[PBEsol on r²SCAN+rVV10 geometries] short-circuited Ru/wz-AlN/Ru heterostructure with all layers (0001)-oriented, 8 cation planes thick, hcp Ru strained to fit the film, abrupt single-domain model, with 1/3 N removed for each outermost cation at its top interface, polarized toward the top interface (remark: not checked against measurements; includes any change in the interface's reconstruction): energy change from the stoichiometric interface (relative to N2 at 0 K, uncorrected) = 3.11 eV per N removed